Simulation summary

According to rev-vdW-DF2, trigonal ZrTaSnSe₆ (space group P3m1) (+0.5% uniaxial strain parallel to [112̄0]) has a cell volume per atom of 24.4 Å³/atom.